{"formula": "CaO6SrTi2", "sg": "Imm2", "xc": "HSE06 hybrid DFT", "calculated E_gap [eV]": 3.70}
{"formula": "AgNi2S4V", "sg": "P-42m", "case": "+2.4% uniaxial strain along [110], other dimensions held", "xc": "r2SCAN+rVV10", "electronic DOS in a window of about ±0.2 eV centered on the Fermi energy [states/eV per atom]": 0.507, "spin polarisation near the Fermi level [%]": -96.84, "maximum atom-resolved spin moment [Bohr magnetons]": 0.756, "E_strained − E_unstrained [meV atom⁻¹]": 2.059, "applied uniaxial stress (σ > 0 for tension) [GPa]": 1.453}
{"formula": "β-Br3Ti", "case": "at 1 GPa", "xc": "r2SCAN+D3(BJ)", "ΔV/V [%]": -5.362}
{"formula": "CdZn2S3", "sg": "Cc", "case": "at 2 GPa", "xc": "HSE06 hybrid DFT", "volume per atom [Å³ per atom]": 21.1}
{"formula": "In5PSb4", "sg": "R3m", "case": "+1.5% biaxial strain in the (0001) plane", "xc": "MACE-MPA-0 (machine-learned potential)", "E_strained − E_unstrained [meV atom⁻¹]": 4.180, "⟨σ∥⟩ (tension positive) [GPa]": 1.289}
{"formula": "AlCuRh2", "sg": "Fm-3m", "xc": "DFT-LDA", "electronic DOS in a window of about ±0.2 eV centered on the Fermi energy [states/eV per atom]": 0.961, "mean carrier speed at the Fermi energy [10⁵ m/s]": 3.523}
{"formula": "Al5P4As", "sg": "Imm2", "case": "at 4 GPa", "xc": "r2SCAN meta-GGA", "remark": "without LO-TO splitting", "highest Γ-point phonon frequency [cm-1]": 475}
{"formula": "HgTe", "sg": "F-43m", "case": "-2.4% biaxial strain in the (001) plane", "xc": "CAM-B3LYP", "calculated direct band gap [eV]": 2.127, "E_strained − E_unstrained [meV atom⁻¹]": 7.781, "⟨σ∥⟩ (tension positive) [GPa]": -1.352, "observed": "unstrained HgTe (F-43m): band gap = 0.0 eV (300 K)"}